InGaZnO4 in a low-density amorphous state at 5.53 g/cm³, Zn atom (bonded to 5 O at 1.96 to 2.50 Å), defect-free, quenched sample 8
functional: LAK on r2SCAN geometries
remark: such values missed their lab check; a learned potential made the glass
⁶⁷Zn quadrupolar coupling constant C_Q: -15.1 MHz